Computed values

Calculations on Hf2PdAu3 in P4mm with r2SCAN yield an energy of formation of -0.73 eV per atom.

With PET-OMat-S (machine-learned potential), we obtain for Ga₂SbBi in I4̄2d an energy of formation of -0.05 eV per atom.

Calculations on ordered Zr₁.₅Ti₀.₅PTe₂ in Pm (cell parameters taken from Zr₃TiP₂Se₄) with optB88-vdW yield a density of states within about 0.2 eV of the Fermi level of 0.440 states/eV per atom.

With LDA, we obtain for MgHfIrIn in F4̄3m a lowest optical phonon at the zone centre (negative if imaginary) of 130.9 cm⁻¹.

Calculations on K₂CdBr₂Cl₂ in C2/m (-1.5% (001) biaxial strain) with HSE06 yield a computed smallest direct gap of 4.761 eV, an energy relative to the unstrained cell of 1.082 meV/atom and a mean in-plane stress, positive in tension of -0.370 GPa.

Calculations on ordered Cs₀.₅K₀.₅MgSb₀.₂₅As₀.₇₅ in I4mm ((001) in-plane biaxial strain of +1.5%, no out-of-plane cell relaxation) with HSE06 yield a computed band gap of 1.54 eV.

With r2SCAN+D3(BJ), we obtain for Al₂B₃N₅ in I4̄m2 (under 2 GPa) (remark: without LO-TO splitting) a top optical phonon of 1158 cm⁻¹.

With HSE06, we obtain for Ca₂Ag₂Al in Immm a volume of 24.6 Å³ per atom.

With DSH, we obtain for cesium tetrabromopalladate(II) (Cs₂PdBr₄) in I4/mmm a computed smallest direct gap of 5.328 eV.

Calculations on K₅H₄F in R3̄m ([0001]–[112̄0] shear strain: +3.6%) with PBEsol yield a computed band gap of 3.27 eV.

With PBEsol, we obtain for HfZrZnGa in I4̄m2 an energy of formation of -0.39 eV per atom.

With PET-OMAD-S (machine-learned potential), we obtain for La₄NAsSb₂ in P2/m an energy of formation of -1.12 eV per atom.

Calculations on Mn₆N in P3̄1m with r2SCAN yield a lattice constant a of 4.417 Å, a lattice constant c of 4.062 Å, a density of 8.316 g/cm³ and a mean distance to the nearest neighbour of 1.855 Å.

Calculations on SnZr2Se3Te3 in Cm with PET-OMat-S (machine-learned potential) (remark: doubtful: it includes the strain energy of another functional's geometry) yield an energy of formation of -0.78 eV per atom.

With PBEsol, we obtain for KBr₂ in C2/m ((100) in-plane biaxial strain of +4.5%, no out-of-plane cell relaxation) a mean distance to the nearest neighbour of 2.953 Å, a shortest distance from K to its first shell of neighbours of 3.297 Å and a longest distance from K to its first shell of neighbours of 3.536 Å.

Calculations on Na₂MnO₂ in P3̄m1 with TASK yield a net moment of 0.86 μB per atom.

Calculations on SrNbOsGa in F4̄3m with MN15-L yield a mean electron mass of 0.14 electron masses.

Calculations on Na₂Ag₂ThS₄ in C2/m with HSEsol yield a computed smallest direct gap of 2.475 eV.

Calculations on Ca₄Po₃Te in Pm3̄m (+2.4% (001) biaxial strain) with PBEsol yield a volume of 34.3 Å³ per atom.

Calculations on ScIn2N3 in Immm with LDA (remark: doubtful: it includes the strain energy of another functional's geometry) yield an energy of formation of -0.71 eV per atom.

Calculations on Ru₂CuAl in P4mm with HISS yield a computed band gap of 0.00 eV.

With HSE06, we obtain for PMCA CZTS a computed smallest direct gap of 1.170 eV.

With PET-MAD-S 1.6 (machine-learned potential), we obtain for Fr₂AsOCl₄F in I4mm (-1.6% [001] uniaxial strain) a volume of 27.4 Å³ per atom.

With PET-MAD-S 1.6 (machine-learned potential), we obtain for Ag₄Cd in Immm a volume of 18.0 Å³ per atom.

Calculations on Y₂SiS in P4/mmm (cell parameters taken from Y₂SiSe) with PBEsol+SOC yield a density of states within about 0.2 eV of the Fermi level of 0.206 states/eV per atom and a mean Fermi velocity of 5.374 10⁵ m/s.

Calculations on HgMoF6 in R-3m with r2SCAN (remark: doubtful: two programs disagree under PBEsol) yield a density of 4.498 g/cm³, a mean distance to the nearest neighbour of 2.020 Å, a lattice constant a of 5.711 Å, a lattice constant c of 16.10 Å and a mean distance from the Hg site to its 6 nearest neighbours of 3.285 Å.

Calculations on RbTlCuAuI₄ in C2 (+1% [100] uniaxial strain) with PET-OMat-S (machine-learned potential) yield a volume of 43.1 Å³ per atom.

With HSE06, we obtain for SrYZn₂Ga₂ in P3̄m1 an energy of formation of -0.54 eV per atom.

Calculations on ordered In₀.₅Al₀.₅P₀.₂₅As₀.₇₅ in P3m1 (-2.4% (101̄0) biaxial strain) with PBEsol yield an energy relative to the unstrained cell of 11.69 meV/atom and a mean in-plane stress, positive in tension of -3.201 GPa.

Calculations on HgBe₃S₂Se₂ in Pmm2 (-0.8% (001) biaxial strain) with r2SCAN yield a lowest optical phonon at the zone centre (negative if imaginary) of 26.42 cm⁻¹, a mean electronic relative permittivity of 6.326 and a long-wavelength refractive index (mean over directions) of 2.515.

Calculations on NaTlS₂ in R3̄m with r2SCAN yield an energy of formation of -0.69 eV per atom.

With rVV10, we obtain for AgAuGe₂Se₂S₄ in Cm a density of 5.060 g/cm³, a mean distance to the nearest neighbour of 2.357 Å, a lattice constant a of 13.61 Å, a lattice constant b of 3.655 Å, a lattice constant c of 9.762 Å and a β of the conventional cell of 95.56 °.